Q: What does DFT-PBEsol give for PuTe2 in P4/nmm?
A: The computed energy gap is 0.00 eV.

Q: What does DFT-r2SCAN give for TlAlAu2Ti2 in P-4m2?
A: The incompressibility is 121 GPa.

Q: What does DFT-PBEsol give for Mg2HgSnS3Te in Imm2?
A: The mean atomic volume is 22.9 Å3/atom.

Task: estimate the DFT-PBEsol result for the (110) surface plane of Au4Lu in I4/m (t_film = 14.1 Å).
Answer: mean density of states in a window of roughly ±0.2 eV centred on E_F 0.363 states/eV per atom

Q: What does DFT-HSE06 give for SrTiN2 in P4/nmm?
A: The mean atomic volume is 14.4 Å3/atom.

Task: estimate the r2SCAN+SOC result for Zr2Hf2N3 in P-1.
Answer: mean density of states in a window of roughly ±0.4 eV centred on E_F 0.361 states/eV per atom

Q: What does DFT-r2SCAN give for the (110) surface plane of Heusler AlCo2Ti in Fm-3m (t_film = 6.1 Å)?
A: The surface formation energy is 2.55 J/m2.

Task: estimate the r2SCAN+SOC result for the (110) surface of Pd2B in Pnnm (10.4 Å film).
Answer: work function Φ 4.37 eV

Task: estimate the r2SCAN+rVV10 result for a neutral Rh-on-Ga antisite in LiRh4GaO8 in F-43m (56-atom cell, from the pure elements).
Answer: E_f 4.27 eV

Q: What does DFT-HSE06 give for IrRh2Pt in R-3m?
A: The mean density of states in a window of roughly ±0.2 eV centred on E_F is 0.815 states/eV per atom and the average electron speed at the Fermi level is 6.419 10⁵ m/s.

Q: What does DFT-HSE06 give for the (110) surface of ScInZnSe3 in Cmcm (11.2 Å film)?
A: The surface formation energy is 0.37 J/m2.

Q: What does MS-PBEl give for an Au-on-Zn substitution in ZnTe in P6_422 (1/12 substitution) (remark: doubtful: it includes the strain energy of another functional's geometry)?
A: The energy of substitution is 0.79 eV.

Task: estimate the DFT-HSE06 result for a (0001)-oriented slab of In3Pt2 (thickness t ≈ 11 Å).
Answer: mean density of states in a window of roughly ±0.2 eV centred on E_F 0.248 states/eV per atom

Q: What does DFT-PBEsol give for Zn2HgTe3 in P3m1?
A: The θ_D^el is 185.6 K.

Task: estimate the DFT-r2SCAN result for a neutral Mo vacancy (site 3 of 3) in Mo7Ti in R-3m (periodic cell with 32 atoms).
Answer: mean outward relaxation of the nearest neighbours around the defect -0.028 angstrom and maximum host-atom displacement 0.085 angstrom

Task: estimate the r2SCAN+SOC result for Rh2W in I4_1/amd.
Answer: mean atomic volume 14.3 Å3/atom

Task: estimate the DFT-HSE06 result for a Pb-on-Sn substitution in SnAu2BaS4 in C222_1 (1/4 substitution).
Answer: computed largest energy gap near the Fermi level 1.333 eV and computed E_gap (HOMO-LUMO) 1.333 eV

Q: What does MACE-MPA-0 (machine-learned potential) give for FeZrP in Pnma?
A: The incompressibility is 187 GPa.

Task: estimate the HSE12 result for a sheet of TiPtSe4 in C2/m (3 layers) (remark: doubtful: this k-mesh is coarse for a metal).
Answer: CBM depth below vacuum 4.63 eV

Task: estimate the r2SCAN+rVV10 result for the (11-20) surface plane of NiRuTa2Si2 in R3m (t_film = 6.1 Å).
Answer: work function Φ 4.49 eV

Q: What does OFR2 give for a neutral Al vacancy in AlScY2N4 in I-4 (periodic cell with 40 atoms)?
A: The total spin moment per cell is 2.999 μB and the highest spin moment of any atom is 0.397 μB.

Task: estimate the DFT (LDA) result for Ga3AlAsSb3 in Cm.
Answer: mean density of states in a window of roughly ±0.4 eV centred on E_F 0.053 states/eV per atom

Task: estimate the r2SCAN+SOC result for the (100) surface of SrMg2PtIn in I4mm (8.7 Å film).
Answer: mean density of states in a window of roughly ±0.2 eV centred on E_F 0.569 states/eV per atom

Task: estimate the DFT-r2SCAN result for the (100) surface plane of Al2GaCu8 in P-1 (t_film = 3.5 Å).
Answer: mean density of states in a window of roughly ±0.2 eV centred on E_F 0.373 states/eV per atom